First-principles data

Sr2LuFeO6 (Fm-3m) | PBEsol+U | volume: 12.6 Å3/atom
BaAgCu2 (R-3m, No. 166) | r2SCAN+SOC | ΔHf: -0.05 eV per atom
MoBr3 (Pm-3m, No. 221) | HSEsol (remark: not the ground state; doubtful: the result may owe much to the strain of another method's geometry) | maximum local spin moment: 2.419 Bohr magnetons
TiNbMo2N4 (P-3m1, No. 164), at the lattice parameters of HfNbMo2N4 | r²SCAN (remark: doubtful: the average over energy may be far from the value at the Fermi level itself, and can even change the other way) | density of states within about 0.4 eV of the Fermi energy: 0.557 states/eV per atom
In7Zn5 (Pmm2, No. 25), at the lattice parameters of In7Sn5 | r2SCAN+SOC | theoretical band gap Eg: 0.00 eV
Ta4Nb3W (P4/mmm, No. 123) | HSE | density of states within about 0.2 eV of the Fermi energy: 1.008 states/eV per atom
CH3GeNO (Pnma, No. 62), P = 4 GPa | rVV10 (remark: doubtful) | mh* (harmonic average over directions): 2.307 m0
Ba2Bi2O7 (C2/m, No. 12), biaxial ε∥ = -1.2%, (010) plane | r²SCAN (remark: doubtful) | mh* (harmonic average over directions): 2.159 m0
Ge4SeTe3 (Pm) | HSE12s | theoretical Eg^dir: 0.623 eV
MgFe2B2 (I4/mmm, No. 139) | SOGGA11 | density of states within about 0.4 eV of the Fermi energy: 0.544 states/eV per atom | maximum local spin moment: 1.262 Bohr magnetons | magnetocrystalline anisotropy energy (positive for an easy axis): 0.097 meV atom⁻¹ | magnetocrystalline anisotropy energy per unit volume (positive values favor an easy axis): 1.596 MJ/m³ | μ_orb of the most magnetic element: 0.042 Bohr magnetons
CoNiAl3 (Imm2, No. 44), biaxial ε∥ = +1%, (100) plane | LDA | theoretical band gap Eg: 0.00 eV
Al4Pb (P-3m1, No. 164) | r²SCAN (remark: without LO-TO splitting) | highest Γ-point phonon frequency: 327 cm⁻¹